Computed values

bare Si(100)-p(2×2) surface with asymmetric dimers, one impact of a neutral 75 eV Ar atom, at normal incidence, aiming point 0.1 Å from the highest Si atom, line of incidence 0.10 Å from surface Si and 1.82 Å from Si at a depth of 1.4 Å, substrate at 0 K by r²SCAN molecular dynamics (remark: one trajectory, not a mean) -> kinetic energy of all atoms neither sputtered nor reflected at the end of the run (456 fs) 6.59 eV, net potential energy gained by the end of the 456 fs simulation 16.31 eV, total energy absorbed by the damping that represents the bulk at the final time of 456 fs 50.53 eV
uncovered W(100) substrate, one impact of a neutral 15 eV He atom, incident along the normal, on a line that passes 1.21 Å from W at the top and 1.58 Å from W at the top, slab at 0 K by r²SCAN molecular dynamics (remark: one trajectory, not a mean) -> kinetic energy of all atoms neither sputtered nor reflected at the end of the run (119 fs) 2.11 eV, net potential energy gained by the end of the 119 fs simulation 2.03 eV, total energy absorbed by the damping that represents the bulk at the final time of 119 fs 0.28 eV
uncovered Pt(111) substrate, one impact of a neutral 14.3 eV Xe atom, polar angle of incidence 45°, impact parameters of 0.70 Å and 1.57 Å with respect to two first-layer Pt atoms, surface temperature 0 K by r²SCAN molecular dynamics (remark: one trajectory, not a mean) -> kinetic energy of all atoms neither sputtered nor reflected at the end of the run (320 fs) 2.53 eV, net potential energy gained by the end of the 320 fs simulation 3.78 eV, total energy absorbed by the damping that represents the bulk at the final time of 320 fs 2.57 eV
amorphous SiO2 slab bearing 1.4 free OH groups per square nanometer, one impact of a neutral 25 eV H atom, incident along the normal, aimed at a point 0.1 Å from the highest Si atom, on a line that passes 1.28 Å from O at the top and 1.96 Å from H 0.1 Å above the top, slab at 0 K by r²SCAN molecular dynamics (remark: the pseudopotentials make the closest collision's repulsion too low; one trajectory, not a mean; a learned potential made the glass) -> kinetic energy of all atoms neither sputtered nor reflected at the end of the run (80 fs) 1.56 eV, net potential energy gained by the end of the 80 fs simulation 1.44 eV, total energy absorbed by the damping that represents the bulk at the final time of 80 fs 0.02 eV
clean monoclinic HfO2(-111) surface, one impact of a neutral 5 eV O atom, incident along the normal, on a line that passes 0.80 Å from O 1.2 Å below the top and 1.59 Å from Hf 1.2 Å below the top, slab at 0 K by r²SCAN molecular dynamics (remark: the total energy wasn't well conserved; one trajectory, not a mean) -> kinetic energy of all atoms neither sputtered nor reflected at the end of the run (252 fs) 3.17 eV, net potential energy gained by the end of the 252 fs simulation 1.09 eV, total energy absorbed by the damping that represents the bulk at the final time of 252 fs 1.10 eV